Simulation summary

An O atom (bonded to 2 Ga and 1 Zn; 4.00 Å from the defect) at an O vacancy (charge 0; the missing O was bonded to 1 In, 1 Ga and 1 Zn; nearest metals Ga at 1.5 Å, In at 1.6 Å, Zn at 2.2 Å, Ga at 3.3 Å and Ga at 3.6 Å) in amorphous In-Ga-Zn oxide (In:Ga:Zn = 1:4:1) was studied in HSE06 on r2SCAN geometries (remark: such values missed their lab check; a learned potential made the glass), where its C_Q (e²qQ/h) of ¹⁷O equals 4.52 MHz.
An O atom (bonded to 2 In and 2 Zn; 3.59 Å from the defect) at an O vacancy (charge +2; the missing O was bonded to 3 In and 1 Zn; nearest metals In at 2.2 Å, In at 2.3 Å, Zn at 2.7 Å, In at 2.7 Å and In at 3.4 Å) in amorphous indium-zinc oxide (5:1 In:Zn) was studied in HSE06 on r2SCAN geometries (remark: such values missed their lab check; a learned potential made the glass), where its C_Q (e²qQ/h) of ¹⁷O equals 1.30 MHz.